DFT results

With rev-vdW-DF2, we obtain for the band of the Si-O stretch of OH bonded to Si (mixed with the bend of OH bonded to Si; motion of the slab's own bonds; 6 modes per cell) at the reacting site before the step O-H* + SiMe3(NMe2) → O-SiMe3* + HNMe2 on (101) surface of α-cristobalite SiO2 with 4.9 Q³ silanols/nm² (1.6 nm² cell) (remark: such values missed their lab check in r2SCAN+rVV10) a harmonic freq. (intensity-weighted avg.) of 894 cm⁻¹.